Simulation summary

CaCu2Ge2(103) surface (I4/mmm, tetragonal) by DFT (r2SCAN) -> surface energy γ 0.94 J/m^2
Cs8Hg7CrH8F48(110) surface (Cm, monoclinic) by DFT (r2SCAN) -> surface energy γ 0.19 J/m^2
ZrVMo(001) surface (Imma, orthorhombic) by DFT (r2SCAN) -> surface energy γ 2.47 J/m^2
PtBrCl(02-21) surface (R-3m, rhombohedral) by r²SCAN+rVV10 -> surface energy γ 0.18 J/m^2
Dy4Cu3Ga(0001) surface (R-3m, rhombohedral) by DFT (r2SCAN) -> surface energy γ 1.28 J/m^2
ZrPtCu4(110) surface (F-43m, cubic) by r²SCAN+rVV10 -> surface energy γ 2.35 J/m^2
NiRhSn4(100) surface (P4/mmm, tetragonal), spin-unpolarized by DFT (r2SCAN) -> surface energy γ 0.81 J/m^2
MgRh2Ge(221) surface (Fm-3m, cubic) by DFT (r2SCAN) -> surface energy γ 1.52 J/m^2
La3SbN2(010) surface (Pmmn, orthorhombic) by DFT (r2SCAN) -> surface energy γ 0.75 J/m^2
Au2TlBi2(40-1) surface (C2/m, monoclinic) by r²SCAN+rVV10 -> surface energy γ 0.48 J/m^2
Ba2Ag5Sn3 (Ibam), (010) surface by r²SCAN+rVV10 -> surface energy γ 0.79 J/m^2
Mg16S15Br(321) surface (I-43m, cubic) by DFT (r2SCAN) (remark: perhaps lowered by a distortion) -> surface energy γ 0.66 J/m^2